DFT results

| Crystal | Case | Method | Remark | Mean energy over all O sites, relative to the most stable form found (charge +1) [eV] | Standard deviation of the energy over all O sites (charge +1) [eV] |
|---|---|---|---|---|---|
| interstitial H in a non-crystalline In-W-Zn mixed oxide (In:W:Zn = 3:1:2 by moles of metal) | 155-atom model no. 1 | r2SCAN meta-GGA | a learned potential made the glass; not checked against measurements | 0.83 | 0.46 |